Task: estimate the vdW-DF-cx result for Sc₃Sb₂Se in Immm, no. 71 (-3.6% strain along [100], no Poisson relaxation).
Answer: DOS near E_F (about ±0.2 eV) 0.373 states/eV per atom

Task: estimate the PBEsol result for Ca₂RhNiZn in Imm2, no. 44.
Answer: DOS near E_F (about ±0.2 eV) 0.454 states/eV per atom, polycrystalline shear modulus in the Voigt-Reuss-Hill approximation 33.51 GPa, Hill-averaged Young's modulus 87.62 GPa, Poisson's ratio (Hill) 0.307, longitudinal sound speed in the polycrystalline material 4.737 km/s and isotropic aggregate V_S 2.498 km/s